magnesium germanium arsenide in P-4m2; PET-OMat-S (machine-learned potential); single-crystal elastic constant C44: 30.39 GPa; VRH Poisson's ratio: 0.298; longitudinal acoustic velocity (polycrystalline average): 4.494 km s⁻¹; S-wave velocity of the polycrystalline material: 2.412 km s⁻¹; Debye temperature from elastic constants: 272.0 K
LaLiGa in P63/mmc; PET-OMAD-S (machine-learned potential); single-crystal elastic constant C44: 10.91 GPa; VRH Poisson's ratio: 0.319; longitudinal acoustic velocity (polycrystalline average): 3.485 km s⁻¹; S-wave velocity of the polycrystalline material: 1.798 km s⁻¹; Debye temperature from elastic constants: 213.2 K
SrMg6Zn4 in P-6m2; MACE-MPA-0 (machine-learned potential); single-crystal elastic constant C44: 26.88 GPa; VRH Poisson's ratio: 0.269; longitudinal acoustic velocity (polycrystalline average): 4.375 km s⁻¹; S-wave velocity of the polycrystalline material: 2.458 km s⁻¹; Debye temperature from elastic constants: 292.6 K
CaRhO6Br in P312; MACE-MPA-0+D3(BJ) (machine-learned potential); single-crystal elastic constant C44: 37.15 GPa; VRH Poisson's ratio: 0.268; longitudinal acoustic velocity (polycrystalline average): 5.351 km s⁻¹; S-wave velocity of the polycrystalline material: 3.014 km s⁻¹; Debye temperature from elastic constants: 425.6 K